Calculated properties

Compound, Symmetry, Case, Method, Remark, Surface energy [J/m²], experiment
CdZnSSe, R3m, "(11-20) surface, 12.0 Å film", PBE+D3(BJ), doubtful: it includes the strain energy of another functional's geometry, 0.48, -
CaC2-type LuC2, I4/mmm, "(100) surface, 7.0 Å film", PBEsol, -, 1.47, -
Sn2Si3CGe4, Cm, "(0 1 0) facet, film thickness 5.8 Å", PW91, doubtful: it includes the strain energy of another functional's geometry, 0.72, -
LiGaAsI, R3m, "(11-20) facet, film thickness 12.4 Å", MACE-MPA-0 (machine-learned potential), -, 0.30, -
Ni3Sn4, C2/m, "(0 0 1) facet, film thickness 15.0 Å", PBE, doubtful: it includes the strain energy of another functional's geometry, 1.02, -
ScZnAlO4, R3m, "(11-20) surface, 6.4 Å film", PBEsol, -, 1.20, -
MgZnSe2, R-3m, "(10-10) facet, film thickness 7.7 Å", MACE-MPA-0 (machine-learned potential), -, 0.50, -
orthorhombic nickel germanide, -, "(1 0 0) facet, film thickness 7.9 Å", PBEsol, -, 2.01, -
Cd2ZnS2Se, I-4m2, "(100) surface, 8.1 Å film", TPSS, doubtful: it includes the strain energy of another functional's geometry, 0.29, -
orthorhombic InS, Pnnm, "(010) surface, 10.7 Å film", PBE, doubtful: it includes the strain energy of another functional's geometry, 0.60, -
Ir2Pd2GeSi, P3m1, "(11-20) facet, film thickness 6.2 Å", PBE, -, 1.46, -
matlockite-type BaFCl, -, "(1 0 0) facet, film thickness 6.5 Å", PET-MAD-S 1.6 (machine-learned potential), -, 0.55, -
chalcopyrite CuInSe2, I-42d, "(110) surface, 10.2 Å film", PBE, doubtful: it includes the strain energy of another functional's geometry, 0.31, -
orthorhombic tridymite (silicon dioxide), C2221, "(1 1 0) facet, film thickness 13.2 Å", PBEsol+D3, doubtful: it includes the strain energy of another functional's geometry, 1.86, "SiO2 (amorphous): mean surface energy 0.26 J/m² (296 K, total surface energy, anhydrous, heat of solution)"
TiTaSi4, P21/m, "(0 1 0) facet, film thickness 5.4 Å", PBE, -, 1.50, -
In2GaP3, I-4m2, "(1 0 0) facet, film thickness 8.2 Å", PBE+D3(BJ), doubtful: it includes the strain energy of another functional's geometry, 0.84, -